Simulation summary

Compound; Space group; Case; Functional; Result
C4H12Cl2CoN20; #104; pressure: 4 GPa; GGA-PBEsol; maximum atom-resolved spin moment 0.814 μ_B
Cd6LaSc; #123; +1.6% isotropic strain within the (001) plane; r²SCAN; "unit cell dimension a 5.104 Å; c 7.121 Å; calculated density 7.684 g/cc; ⟨d_NN⟩ 3.069 Å; shortest center-to-vertex distance in the La coordination polyhedron 3.204 Å; largest La–ligand distance in the first coordination shell 3.609 Å"
Sc2TaNbO8; #3; -; GGA-PBEsol; median of the energy distribution of optical transitions 6.958 eV
Al5PtCo2; #139; -; PBEsol+DMFT; computed energy gap 0.00 eV